First-principles data

With LDA+U, we obtain for CsKCu2Cd2S4 (Cmm2) (remark: doubtful: the cell and its end members may not have kept one structure) a mixing enthalpy with respect to Cmme CsCuCdS2 and Cmme KCuCdS2 of 7.196 meV atom⁻¹.